Computed values

Calculations on RhNi2Al3 (space group P-3m1) with WC yield a density of states within about 0.2 eV of the Fermi energy of 0.564 states/eV per atom. With PBEsol, we obtain for ordered Cd3P1.5As0.5 (space group R-3m) a formation energy from the elements of 0.14 eV per atom.